DFT results

PbAs2Po4 in C2/m; hybrid DFT (HSE06); calculated smallest direct band-gap energy Eg,dir: 0.35 eV
AuBiPb3S5 in Cm; hybrid DFT (HSE06); calculated E_gap: 1.27 eV
GaZnAsS in R3m, (11-23) slab; r2SCAN+rVV10 (remark: may be polar); surface formation energy: 0.93 J/m2
ScS2 in C2/m; hybrid DFT (HSE06); calculated smallest direct band-gap energy Eg,dir: 2.39 eV
AlSiO2N in Cc; r2SCAN, averaged at 300 K, over all directions; mean hole effective mass mh*: 5.69 m_0
SrLi3N3 in P1; DFT (r2SCAN); volumetric mass density: 2.73 g/cm^3; energy relative to the most stable decomposition products: 85 meV atom⁻¹
Ru4Ba11KH24O3F in P4/m; DFT (r2SCAN); calculated E_gap: 2.49 eV
TaScO4 in P-421m; an optimally tuned hybrid (PBE-based); tuned short-range exact-exchange mixing parameter: 25.8 %; quadratic spread of the Wannier function used to tune the functional: 1.13 Å²
Ga3Mn4Ge in I4/mmm; DFT (r2SCAN); bulk modulus K: 96 GPa
alpha-MoHg2O4 in C2/c; DFT (r2SCAN); atomic volume: 16.4 Å^3/atom
Y2Ag6O2Br7Cl in P4mm; DFT (r2SCAN); bulk modulus K: 41 GPa
NaCaHgBi in F-43m; hybrid DFT (HSE06) (remark: without spin-orbit coupling); calculated E_gap: 0.31 eV
Mg3N2 in P63/mmc, bands: hse06, direction: fastest, kelvin: 600, field: 100, length: 50; ensemble Monte Carlo (on r2SCAN's valleys corrected by HSE06); mean electron velocity over the first 50 nm of travel (E = 100 kV/cm, T = 600 K): 1.13 10⁷ cm/s; μe along the field (Monte Carlo, 600 K): 140 cm² V⁻¹ s⁻¹
TiVO2 in R-3m; DFT (r2SCAN); volumetric mass density: 5.18 g/cm^3; energy relative to the most stable decomposition products: 126 meV atom⁻¹; cohesive energy (E_coh): 6.21 eV/atom; N(EF): 0.43 per eV per atom
BeZn2Te3 in Cmc21; r2SCAN with the gap of HSE06, with independent particles; Im(ñ) of the film at 633 nm: 0.00; n_film(633 nm): 2.85
AlTiGe in Cmcm, spin-orbit: if heavy; phonons alone in r2SCAN, at 300 K; phonon-limited electrical resistivity at 300 K: 17.86 uOhm cm; electron λ_mfp (300 K, r2SCAN, any SOC correction applied): 9.3 nm